Calculations on ZrO2 in the tetragonal P42/nmc structure with Eu replacing 12.5% of the cations, charge-balanced by vacancies on 3.12% of the O sites (stress-free, Zr28Eu4O62 SQS supercell, one configuration) with HSE06 on r²SCAN+rVV10 geometries (remark: the same calculation in r2SCAN+rVV10 missed its lab check; a more distorted form of the stress-free polar phase is lower) yield a total energy relative to the ferroelectric orthorhombic phase (Pca21) of -44.0 meV per formula unit. With DFT-LDA, we obtain for P42/nmc tetragonal ZrO2 containing 3.12% barium and 3.12% molybdenum on the metal sites (stress-free, Zr30BaMoO64 SQS supercell, one configuration) (remark: the same calculation in r2SCAN+rVV10 missed its lab check) a total energy relative to the ferroelectric orthorhombic phase (Pca21) of -7.0 meV per formula unit. Calculations on ZrO2 in the monoclinic P21/c phase, anion-codoped with N (3.12% of anion sites) and H (3.12% of anion sites) (variable-cell relaxation to zero stress, Zr32O60N2H2 supercell) with DFT (PBEsol) (remark: not checked against measurements) yield a total energy relative to the ferroelectric orthorhombic phase (Pca21) of -63.0 meV per formula unit. With HSE06 on r²SCAN+rVV10 geometries, we obtain for HfO2 in the tetragonal P42/nmc structure with Tm replacing 12.5% of the cations, charge-balanced by vacancies on 3.12% of the O sites (stress-free, Hf28Tm4O62 SQS supercell, one configuration) (remark: the same calculation in r2SCAN+rVV10 missed its lab check; the tetragonal cell is distorted, and is tetragonal only on average) a total energy relative to the ferroelectric orthorhombic phase (Pca21) of -8.8 meV per formula unit. With HSE06 on r²SCAN+rVV10 geometries, we obtain for t-phase (P42/nmc) HfO2 with Ca dopants on 3.12% of cation sites and both compensating (1.56%) and uncompensated (3.12%) vacancies on the O sublattice (stress-free, Hf31CaO61 SQS supercell, one configuration) (remark: the same calculation in r2SCAN+rVV10 missed its lab check; the tetragonal cell is distorted, and is tetragonal only on average) a total energy relative to the ferroelectric orthorhombic phase (Pca21) of 43.8 meV per formula unit. Calculations on antipolar orthorhombic (Pbca) ZrO2 with S on 6.25% of the anion sites (variable-cell relaxation to zero stress, Zr32O60S4 supercell) with r²SCAN+rVV10 (remark: not checked against measurements) yield a total energy relative to the ferroelectric orthorhombic phase (Pca21) of -26.7 meV per formula unit. Calculations on monoclinic P21/c HfO2 co-doped with La (9.38%) and V (9.38%) on the cation sublattice (stress-free, Hf26La3V3O64 SQS supercell, one configuration) with DFT-LDA (remark: not checked against measurements; the polar phase is strongly distorted) yield a total energy relative to the ferroelectric orthorhombic phase (Pca21) of 5.2 meV per formula unit. Calculations on ZrO2 in the antipolar Pbca structure, dual-substituted on the cation sublattice with 6.25% Sr and 12.5% Nb (stress-free, Zr26Nb4Sr2O64 SQS supercell, one configuration) with HSE06 on r²SCAN+rVV10 geometries (remark: not checked against measurements) yield a total energy relative to the ferroelectric orthorhombic phase (Pca21) of -0.4 meV per formula unit. With HSE06 on r²SCAN+rVV10 geometries, we obtain for monoclinic (P21/c) Hf0.75Zr0.25O2 with Sc on 12.5% of the cation sites and compensating vacancies on 3.12% of the O sites (stress-free, one quasi-random Hf21Zr7Sc4O62 cell) (remark: not checked against measurements) a total energy relative to the ferroelectric orthorhombic phase (Pca21) of -62.9 meV per formula unit. Calculations on Hf0.5Zr0.5O2 in the antipolar Pbca structure, dual-substituted on the cation sublattice with 3.12% Zn and 3.12% W (stress-free, Hf15Zr15ZnWO64 SQS supercell, one configuration) with DFT (PBEsol) (remark: not checked against measurements) yield a total energy relative to the ferroelectric orthorhombic phase (Pca21) of -13.2 meV per formula unit.